When Ni₃AlB [P6₃/mmc, #194] is calculated with r²SCAN, the ħω_p is 4.25 eV, the Fermi velocity v_F (rms) is 3.66 ×10⁵ m/s, the ρ_0 × λ is 10.5 ×10⁻¹⁶ Ω m², the minimum plasma frequency is 4.17 eV, the maximum plasma frequency is 4.29 eV and the resistivity scaling figure of merit ρλ for the best axis is 10.3 ×10⁻¹⁶ Ω m². We ran r²SCAN on VNi₇As₂ [I4/mmm, #139] and found that its ħω_p is 2.30 eV, its Fermi velocity v_F (rms) is 2.02 ×10⁵ m/s, its ρ_0 × λ is 22.1 ×10⁻¹⁶ Ω m², its minimum plasma frequency is 1.38 eV, its maximum plasma frequency is 2.64 eV and its resistivity scaling figure of merit ρλ for the best axis is 16.9 ×10⁻¹⁶ Ω m². We ran r²SCAN on Gd₃Ag₂Al₇ [R3̄m, #166] and found that its ħω_p is 3.67 eV, its Fermi velocity v_F (rms) is 5.52 ×10⁵ m/s, its ρ_0 × λ is 21.8 ×10⁻¹⁶ Ω m², its minimum plasma frequency is 3.22 eV, its maximum plasma frequency is 3.88 eV and its resistivity scaling figure of merit ρλ for the best axis is 19.3 ×10⁻¹⁶ Ω m². When Pd₄InSi [Pnma, #62] is calculated with r²SCAN, the ħω_p is 4.77 eV, the Fermi velocity v_F (rms) is 6.64 ×10⁵ m/s, the ρ_0 × λ is 15.0 ×10⁻¹⁶ Ω m², the minimum plasma frequency is 4.41 eV, the maximum plasma frequency is 5.41 eV and the resistivity scaling figure of merit ρλ for the best axis is 11.6 ×10⁻¹⁶ Ω m². We ran r²SCAN on Y₆PdS₄ [Cmcm, #63] and found that its ħω_p is 2.73 eV, its Fermi velocity v_F (rms) is 3.75 ×10⁵ m/s, its ρ_0 × λ is 26.6 ×10⁻¹⁶ Ω m², its minimum plasma frequency is 1.76 eV, its maximum plasma frequency is 3.36 eV and its resistivity scaling figure of merit ρλ for the best axis is 18.4 ×10⁻¹⁶ Ω m². We ran r²SCAN on MgVB₄ [Immm, #71] and found that its ħω_p is 2.39 eV, its Fermi velocity v_F (rms) is 4.84 ×10⁵ m/s, its ρ_0 × λ is 42.6 ×10⁻¹⁶ Ω m², its minimum plasma frequency is 2.23 eV, its maximum plasma frequency is 2.53 eV and its resistivity scaling figure of merit ρλ for the best axis is 37.9 ×10⁻¹⁶ Ω m². When Sr₃Au₂Al₃ [Cmcm, #63] is calculated with r²SCAN, the ħω_p is 3.42 eV, the Fermi velocity v_F (rms) is 4.45 ×10⁵ m/s, the ρ_0 × λ is 20.8 ×10⁻¹⁶ Ω m², the minimum plasma frequency is 2.38 eV, the maximum plasma frequency is 3.89 eV and the resistivity scaling figure of merit ρλ for the best axis is 14.8 ×10⁻¹⁶ Ω m². When Sc2InAl2 [Cmmm] is calculated with r²SCAN, the ħω_p is 3.61 eV, the Fermi velocity v_F (rms) is 4.10 ×10⁵ m/s, the ρ_0 × λ is 18.6 ×10⁻¹⁶ Ω m², the minimum plasma frequency is 3.12 eV, the maximum plasma frequency is 4.25 eV and the resistivity scaling figure of merit ρλ for the best axis is 17.8 ×10⁻¹⁶ Ω m². We ran r²SCAN on Sc₂CuAuC [P4/mmm, #123] and found that its ħω_p is 5.04 eV, its Fermi velocity v_F (rms) is 5.45 ×10⁵ m/s, its ρ_0 × λ is 11.0 ×10⁻¹⁶ Ω m², its minimum plasma frequency is 4.85 eV, its maximum plasma frequency is 5.40 eV and its resistivity scaling figure of merit ρλ for the best axis is 9.88 ×10⁻¹⁶ Ω m². When Ca₅ScMg₆ [Immm, #71] is calculated with r²SCAN, the ħω_p is 4.16 eV, the Fermi velocity v_F (rms) is 5.08 ×10⁵ m/s, the ρ_0 × λ is 15.4 ×10⁻¹⁶ Ω m², the minimum plasma frequency is 3.98 eV, the maximum plasma frequency is 4.39 eV and the resistivity scaling figure of merit ρλ for the best axis is 14.4 ×10⁻¹⁶ Ω m². When Sr2MgPd4Sn3 [P-4m2] is calculated with r²SCAN, the ħω_p is 4.48 eV, the Fermi velocity v_F (rms) is 5.81 ×10⁵ m/s, the ρ_0 × λ is 15.1 ×10⁻¹⁶ Ω m², the minimum plasma frequency is 3.69 eV, the maximum plasma frequency is 4.83 eV and the resistivity scaling figure of merit ρλ for the best axis is 12.7 ×10⁻¹⁶ Ω m². When Ca₂In₉Sn [P4/mmm, #123] is calculated with r²SCAN, the ħω_p is 5.59 eV, the Fermi velocity v_F (rms) is 8.67 ×10⁵ m/s, the ρ_0 × λ is 14.5 ×10⁻¹⁶ Ω m², the minimum plasma frequency is 4.89 eV, the maximum plasma frequency is 5.91 eV and the resistivity scaling figure of merit ρλ for the best axis is 13.2 ×10⁻¹⁶ Ω m².